First-principles data

[DFT (PBEsol)] YPt2Cu3 (Imm2, No. 44): softest optical mode frequency at q = 0 (negative if unstable) = 63.49 cm^-1, electron-phonon coupling constant λ = 0.178, electron mean free path at 300 K = 14.07 nm
[hybrid DFT (HSE06)] high-temperature hexagonal BaAl2O4, uniaxial [1-100] strain of -0.75%: softest optical mode frequency at q = 0 (negative if unstable) = 47.52 cm^-1
[DFT (r2SCAN)] MgAs2 (I4122): softest optical mode frequency at q = 0 (negative if unstable) = 84.87 cm^-1, Tr(κL)/3 at 300 K = 6.910 W/(m K), lattice thermal conductivity perpendicular to the c axis at 300 K = 5.961 W/(m K), κph ∥ c at 300 K = 8.808 W/(m K), average lattice thermal conductivity of the isotopically pure crystal at 300 K = 6.975 W/(m K)
[MACE-MPA-0 (machine-learned potential)] Ni2Ge2STe3 (R3m, No. 160), lattice fixed to that of Pb2Ge2STe3: softest optical mode frequency at q = 0 (negative if unstable) = -39.04 cm^-1